Simulation summary

Calculations on V3Re3FeSi (R3m, #160) with r²SCAN yield a net moment of 0.0 μB per atom.